DFT results

Calculations on titanium niobium carbide (TiNbC) [P3m1, #156] (3:3 superlattice) with HSE06 yield a volume of 13.5 Å³/atom.
With r2SCAN+SOC, we obtain for titanium platinum silicide (TiPtSi2) [Cmcm, #63] a volume of 15.3 Å³/atom.
Calculations on VGeO2 [R-3m] with r²SCAN yield an energy of formation of -1.85 eV/atom.
With HSE06, we obtain for the Ba-Pt-Pd-Au compound Ba3PtPd4Au4 [P2, #3] (2:2 superlattice) a density of states within about 0.4 eV of the Fermi level of 0.242 states/eV per atom.
Calculations on SrPb2 [P-3m1] with vdW-DF2 yield a shear modulus (Hill average) of 11.51 GPa, a Young's modulus (Hill average) of 30.04 GPa, an elastic constant C11 of 48.14 GPa, an elastic constant C12 of 18.71 GPa, an elastic constant C13 of 17.88 GPa and an elastic constant C33 of 30.89 GPa.
Calculations on the Cu-In-Sn compound Cu6InSn [P4/mmm, #123] (1:1 superlattice) with r2SCAN+D3(BJ) (remark: doubtful: it includes the strain energy of another functional's geometry) yield an energy of formation of 0.03 eV/atom.
Calculations on In4Sb [P-3m1] with r²SCAN (remark: doubtful: differences from other cells or methods may come from unequal k-meshes, smearings or other settings) yield a density of 7.176 g/cm³, a mean distance to the nearest neighbour of 3.319 Å, a lattice constant a of 3.401 Å, a lattice constant c of 13.42 Å and a mean distance from Sb to its 12 nearest neighbours of 3.355 Å.
Calculations on the Yb-Pd-Pt compound YbPd2Pt [P4/mmm, #123] with r²SCAN (remark: doubtful: two programs disagree under PBEsol) yield a lattice constant a of 4.077 Å, a lattice constant c of 3.938 Å, a mean distance to the nearest neighbour of 2.834 Å and a mean distance from Pd to its 12 nearest neighbours of 2.850 Å.